Calculated properties

crystal; case; functional; remark; out-of-plane IR intensity per cell [km/mol]
Q³ α-cristobalite SiO2(101) surface (4.9 SiOH nm⁻²); "band of the bend of OH bonded to Si (mixed with the Si-O stretch of OH bonded to Si; motion of the slab's own bonds; one mode per cell) at the reacting site before the step O-H* + Ru(EtCp)(dmpd) → O-Ru(dmpd)* + EtCpH (dmpd = 2,4-dimethylpentadienyl), cell area 1.6 nm²"; rev-vdW-DF2; not checked against measurements; 11